First-principles data

| Crystal | Symmetry | Case | Functional | Remark | E_surf [J m⁻²] | measured |
|---|---|---|---|---|---|---|
| TiNb2CN2 | Imm2 | (010) surface, 6.5 Å film | PET-MAD-S 1.6 (machine-learned potential) | - | 1.38 | - |
| In2GaAlAs3P(010) surface | Cm, #8 | 10.3 Å thick film | r²SCAN+D3(BJ) | doubtful: it includes the strain energy of another functional's geometry | 0.84 | - |
| ScAlO3 | C2/m | (100) surface, 12.5 Å film | DFT-PBE | - | 0.51 | - |
| Sc2GaAlN4(11-20) surface | P3m1, #156 | 6.6 Å thick film | DFT-PBE | doubtful: it includes the strain energy of another functional's geometry | 1.50 | - |
| rock-salt NbC | Fm-3m | (001) surface, 11.1 Å film | DFT-PBEsol | - | 1.69 | NbC (Fm-3m): mean surface energy 2.35 J/m² |
| rhombohedral GeSe(11-20) surface | - | 15.7 Å thick film | TPSS | doubtful: it includes the strain energy of another functional's geometry | 0.23 | - |
| Ta2TiC3(110) surface | I4/mmm, #139 | 8.8 Å thick film | PET-MAD-S 1.6 (machine-learned potential) | - | 1.65 | - |
| Cd2PCl(11-20) surface | P3m1, #156 | 6.4 Å thick film | DFT (LDA) | doubtful: it includes the strain energy of another functional's geometry | 0.33 | - |